Sc2V2GeSi (P4mm), +1% uniaxial strain along [100] by GGA-PBE -> total magnetic moment per atom 0.1 μB per atom
Ni3Al4 (C2/m), +1.2% equibiaxial strain in (100) by PET-OMAD-S (machine-learned potential) -> V/N 14 A^3/atom
KYAu2Al2 (Cm) by GGA-PBE -> density ρ 6.942 g/cm³, ⟨dNN⟩ 2.775 Å, cell parameter a 10.70 Å, cell parameter along the b axis 4.708 Å, c-axis length 7.375 Å, conventional-cell β 132.1 deg
YScGa4N6 (Cm) by r²SCAN -> calculated Eg 3.1 eV
GaAlAsSb (R3m), strained +4.5% in shear between [0001] and [1-100] by GGA-PBEsol -> wavenumber of the lowest-lying optical phonon at the Brillouin zone centre (negative if imaginary) 48.60 cm⁻¹
TiWAl2Ru2 (Imm2) by RPBE (remark: doubtful: it includes the strain energy of another functional's geometry) -> formation energy per atom -0.2 eV per atom
InAlSb2 (P-4m2) by GGA-PBE -> V/N 33 A^3/atom
Sb2SeTe2, sheet, -1% uniaxial strain along a shortest lattice vector by MACE-MPA-0 (machine-learned potential) -> strain energy Es 0.404 meV per atom, uniaxial stress as force per unit width (positive for tension) -0.410 N/m